DFT results

| crystal | system | method | remark | result |
|---|---|---|---|---|
| neutral Li atom interacting with a neutral Ir atom in vacuum | screened-to-unscreened ratio of the internuclear potential, for the lowest state found | scalar-relativistic r2SCAN | not checked against measurements; lacks spin-orbit coupling, which matters here | Coulomb screening factor for atoms 0.7 Å apart 0.0254; Coulomb screening factor for atoms 0.8 Å apart 0.0172; Coulomb screening factor for atoms 0.9 Å apart 0.0116; Coulomb screening factor for atoms 1 Å apart 0.00779; Coulomb screening factor for atoms 1.1 Å apart 0.00524; Coulomb screening factor for atoms 1.2 Å apart 0.00359 |
| neutral C atom interacting with a neutral Ga atom in vacuum | screened-to-unscreened ratio of the internuclear potential, for the lowest state found | scalar-relativistic r2SCAN | not checked against measurements | Coulomb screening factor for atoms 0.9 Å apart 0.0154; Coulomb screening factor for atoms 1 Å apart 0.0107; Coulomb screening factor for atoms 1.1 Å apart 0.00705; Coulomb screening factor for atoms 1.2 Å apart 0.00430; Coulomb screening factor for atoms 1.3 Å apart 0.00228; Coulomb screening factor for atoms 1.4 Å apart 0.000841 |
| neutral Cl atom interacting with a neutral Fe atom in vacuum | screened-to-unscreened ratio of the internuclear potential, for the lowest state found | scalar-relativistic r2SCAN | not checked against measurements | Coulomb screening factor for atoms 1.1 Å apart 0.00657; Coulomb screening factor for atoms 1.2 Å apart 0.00438; Coulomb screening factor for atoms 1.3 Å apart 0.00275; Coulomb screening factor for atoms 1.4 Å apart 0.00153; Coulomb screening factor for atoms 1.5 Å apart 0.000623; Coulomb screening factor for atoms 1.6 Å apart -3.89e-05 |
| neutral Ca atom interacting with a neutral Mn atom in vacuum | screened-to-unscreened ratio of the internuclear potential, for the lowest state found | scalar-relativistic r2SCAN | not checked against measurements | Coulomb screening factor for atoms 1.8 Å apart 0.000481; Coulomb screening factor for atoms 2 Å apart 0.000282; Coulomb screening factor for atoms 2.2 Å apart 0.000176; Coulomb screening factor for atoms 2.4 Å apart 8.71e-05; Coulomb screening factor for atoms 2.6 Å apart -3.89e-05; Coulomb screening factor for atoms 2.8 Å apart -0.000102 |
| neutral Pt atom interacting with a neutral Pb atom in vacuum | screened-to-unscreened ratio of the internuclear potential, for the lowest state found | scalar-relativistic r2SCAN | not checked against measurements; lacks spin-orbit coupling, which matters here | Coulomb screening factor for atoms 1.2 Å apart 0.00208; Coulomb screening factor for atoms 1.3 Å apart 0.00146; Coulomb screening factor for atoms 1.4 Å apart 0.00101; Coulomb screening factor for atoms 1.5 Å apart 0.000685; Coulomb screening factor for atoms 1.6 Å apart 0.000438; Coulomb screening factor for atoms 1.8 Å apart 0.000135 |
| neutral P atom interacting with a neutral Ar atom in vacuum | screened-to-unscreened ratio of the internuclear potential, for the lowest state found | scalar-relativistic r2SCAN | not checked against measurements | Coulomb screening factor for atoms 1.6 Å apart 0.00295; Coulomb screening factor for atoms 1.8 Å apart 0.00179; Coulomb screening factor for atoms 2 Å apart 0.00130; Coulomb screening factor for atoms 2.2 Å apart 0.00114; Coulomb screening factor for atoms 2.4 Å apart 0.000708; Coulomb screening factor for atoms 2.6 Å apart 0.000421 |
| an isolated pair of neutral H and Ga atoms | lowest electronic state found, the interaction energy over the bare nuclei's repulsion | scalar-relativistic r2SCAN | not checked against measurements | Coulomb screening factor for atoms 0.25 Å apart 0.232; Coulomb screening factor for atoms 0.3 Å apart 0.179; Coulomb screening factor for atoms 0.35 Å apart 0.141; Coulomb screening factor for atoms 0.4 Å apart 0.113; Coulomb screening factor for atoms 0.45 Å apart 0.0920; Coulomb screening factor for atoms 0.5 Å apart 0.0762 |
| an isolated pair of neutral Ni and Pb atoms | lowest electronic state found, the interaction energy over the bare nuclei's repulsion | scalar-relativistic r2SCAN | not checked against measurements; lacks spin-orbit coupling, which matters here | Coulomb screening factor for atoms 1 Å apart 0.00580; Coulomb screening factor for atoms 1.1 Å apart 0.00403; Coulomb screening factor for atoms 1.2 Å apart 0.00277; Coulomb screening factor for atoms 1.3 Å apart 0.00189; Coulomb screening factor for atoms 1.4 Å apart 0.00128; Coulomb screening factor for atoms 1.5 Å apart 0.000842 |
| neutral Ga atom interacting with a neutral Pd atom in vacuum | screened-to-unscreened ratio of the internuclear potential, for the lowest state found | scalar-relativistic r2SCAN | not checked against measurements | Coulomb screening factor for atoms 0.3 Å apart 0.130; Coulomb screening factor for atoms 0.35 Å apart 0.102; Coulomb screening factor for atoms 0.4 Å apart 0.0808; Coulomb screening factor for atoms 0.45 Å apart 0.0656; Coulomb screening factor for atoms 0.5 Å apart 0.0524; Coulomb screening factor for atoms 0.6 Å apart 0.0330 |
| an isolated pair of neutral Sc and Pd atoms | lowest electronic state found, the interaction energy over the bare nuclei's repulsion | scalar-relativistic r2SCAN | not checked against measurements | Coulomb screening factor for atoms 0.6 Å apart 0.0411; Coulomb screening factor for atoms 0.7 Å apart 0.0271; Coulomb screening factor for atoms 0.8 Å apart 0.0178; Coulomb screening factor for atoms 0.9 Å apart 0.0118; Coulomb screening factor for atoms 1 Å apart 0.00800; Coulomb screening factor for atoms 1.1 Å apart 0.00539 |
| neutral He atom interacting with a neutral Te atom in vacuum | screened-to-unscreened ratio of the internuclear potential, for the lowest state found | scalar-relativistic r2SCAN | not checked against measurements | Coulomb screening factor for atoms 0.8 Å apart 0.0309; Coulomb screening factor for atoms 0.9 Å apart 0.0217; Coulomb screening factor for atoms 1 Å apart 0.0151; Coulomb screening factor for atoms 1.1 Å apart 0.0105; Coulomb screening factor for atoms 1.2 Å apart 0.00741; Coulomb screening factor for atoms 1.3 Å apart 0.00534 |
| neutral Mg atom interacting with a neutral Fe atom in vacuum | screened-to-unscreened ratio of the internuclear potential, for the lowest state found | scalar-relativistic r2SCAN | not checked against measurements | Coulomb screening factor for atoms 1.6 Å apart 0.00167; Coulomb screening factor for atoms 1.8 Å apart 0.000729; Coulomb screening factor for atoms 2 Å apart 0.000153; Coulomb screening factor for atoms 2.2 Å apart -0.000169; Coulomb screening factor for atoms 2.4 Å apart -0.000314 |